orthorhombic BaUSi2O8 [No. 63]
functional: r2SCAN (on a learned potential's structures, which DFT didn't relax again where its forces were small, with any size correction from that potential's own relaxations)
Em(Cu_i): 0.33 eV

tetragonal ErScOS2 [No. 129]
functional: r²SCAN
average volume per atom: 18.4 A^3/atom

trigonal Tl2SnF6 [No. 164]
functional: the study of doping limits (r2SCAN, against HSE06's band edges)
n-type doping limit (E_CBM − EF): 1.06 eV

orthorhombic Hf2ON2 [No. 45]
functional: r²SCAN
total magnetic moment per atom: 0.00 μB per atom